DFT results

Calculations on La2Pd4Al3Si [P-4m2] (+0.8% biaxial strain in the (100) plane) with DFT (r2SCAN) (remark: doubtful) yield a D(E) averaged from about 0.2 eV below to about 0.2 eV above E_F of 0.582 states/eV per atom.

With PBEsol+DMFT, we obtain for Co3Ni5 [I-4m2] a maximum PM-phase persistent d-shell moment of 1.163 μ_B, a max. d-shell μ_inst of 1.714 μ_B and a quasiparticle mass enhancement factor m*/m_b of 2.537.

Calculations on PPbF7 [P-1] with r2SCAN+rVV10 yield a formation enthalpy of -2.82 eV/atom.

With PET-OMat-S (machine-learned potential), we obtain for NaAcFeH6 [P3m1] a formation enthalpy of -0.37 eV/atom.

With mBJ, we obtain for InSbP2O8 [C2/m] a calculated smallest valence-to-conduction band gap at the same k-point of 2.637 eV.

With PBEsol+DMFT, we obtain for Ti2ZnN [P63/mmc] (+2% biaxial strain in the (0001) plane) a maximum PM-phase persistent d-shell moment of 0.094 μ_B, a max. d-shell μ_inst of 1.577 μ_B and a quasiparticle mass enhancement factor m*/m_b of 1.177.

With GLLB-SC, we obtain for BaSiTe3 [C2/m] a m_e* of 0.77 m_0.

Calculations on a 2D sheet of ScSbSe3 (+0.8% biaxial strain in its plane) with hybrid DFT (HSE06) (remark: doubtful) yield a valence band maximum below the vacuum level of 6.63 eV.

Calculations on InAlPAs [P3m1] (-3% uniaxial strain along [1-100]) with GFN1-xTB (tight binding) yield an E(ε) − E(0) of 0.117 meV per atom and a σ (uniaxial, tension positive) of 0.163 GPa.

With DFT (LDA), we obtain for CsHgCl3 [Pm-3m] (on the lattice of CsPbCl3) a D(E) averaged from about 0.2 eV below to about 0.2 eV above E_F of 0.225 states/eV per atom, a G_Hill of 8.93 GPa, an E_Hill of 22.16 GPa, an elastic stiffness coefficient c11 of 27.11 GPa, an elastic stiffness coefficient c12 of 7.84 GPa and a polycrystalline Poisson's ratio ν (Hill average) of 0.241.

With PBEsol+D3(BJ), we obtain for MgBi2O6 [Cmmm] (remark: doubtful: it includes the strain energy of another functional's geometry) a formation enthalpy of -1.20 eV/atom.

With DFT (r2SCAN), we obtain for Hf4FeCu3 [P4/mmm] an elastic stiffness coefficient c13 of 111.3 GPa, an elastic stiffness coefficient c33 of 190.1 GPa, an elastic stiffness coefficient c44 of 53.59 GPa, a largest atomic spin magnetic moment of 1.528 μ_B, a polycrystalline Poisson's ratio ν (Hill average) of 0.340 and a polycrystalline longitudinal sound velocity of 4.134 km/s.

Calculations on L12 TaIr3 with OFR2 yield a formation enthalpy of -0.70 eV/atom.

Calculations on RhNiSi3Ge [P2/m] with DFT (PBEsol) yield a formation enthalpy of -0.42 eV/atom.

Calculations on CaCoNiGa2 [P42/mmc] with MACE-MPA-0 (machine-learned potential) yield a bulk modulus K of 69 GPa.

Calculations on LiLa2FeO6 [R-3] (+0.75% uniaxial strain along [0001]) with HISS (remark: not the ground state) yield a net magnetic moment μ of 0.30 μB per atom.

With rev-vdW-DF2, we obtain for Ti3S2Se2Te2 [P3m1] a D(E) averaged from about 0.2 eV below to about 0.2 eV above E_F of 0.708 states/eV per atom.

With DFT (PBEsol), we obtain for V7AlN2 [Fm-3m] a volume of 11.8 Å3/atom.

Calculations on FeIr2Co [Pmmn] (+2% biaxial strain in the (001) plane, other dimensions held) with DFT (r2SCAN) (remark: doubtful) yield an E(ε) − E(0) of 18.38 meV per atom and a mean in-plane stress (negative in compression) of 10.72 GPa.

With DFT (LDA), we obtain for Rh2VAl [Fm-3m] a net magnetic moment μ of 0.30 μB per atom.

With MACE-MPA-0 (machine-learned potential), we obtain for VBAsO [P4/nmm] a minimum optical phonon frequency ω_min at the Γ point (imaginary modes negative) of -128.1 cm⁻¹.

With PET-OMAD-S (machine-learned potential), we obtain for Cd2SnSe3S [Cc] a formation enthalpy of -0.40 eV/atom.

With rev-vdW-DF2, we obtain for GeAs2Te4 [R-3m] (-1% uniaxial strain along [11-20]) an average lateral strain of 0.340 %.

With WC, we obtain for Mg2Y3Al [P-3m1] a D(E) averaged from about 0.2 eV below to about 0.2 eV above E_F of 0.994 states/eV per atom, a G_Hill of 29.50 GPa, an E_Hill of 74.34 GPa, an elastic stiffness coefficient c11 of 109.3 GPa, an elastic stiffness coefficient c12 of 30.83 GPa and an elastic stiffness coefficient c13 of 16.13 GPa.